Computed values

## NdPt2B in P6_222
r2SCAN meta-GGA results
energy of formation: -1.03 eV per atom